We ran HISS on an interstitially incorporated O₂ molecule in amorphous InGaZnO₄ prepared by melt quenching at 270 K/ps (site adjoining a void, optimized at q = 0 to O₂ of spin multiplicity 3, one O with a 2.57 Å bond to In, the other with no M–O bond) (remark: a learned potential made the glass; not checked against measurements, and a related check on crystals missed; one site in one model) and found that its trap depth E_c − E_t (0/2−) is 0.87 eV, its trap depth E_c − E_t (0/−) is 1.18 eV and its trap depth E_c − E_t (−/2−) is 0.55 eV.